BiIn(110) surface [F-43m, cubic], 4.7 Å film | DFT (PBEsol) | electron affinity: 3.7 eV